Calculated properties

Task: estimate the GGA-PBE result for rhombohedral Ti2Nb3N5 (R-3m) ((11-20) plane strained biaxially by +1%).
Answer: strain normal to the (11-20) plane -0.777 %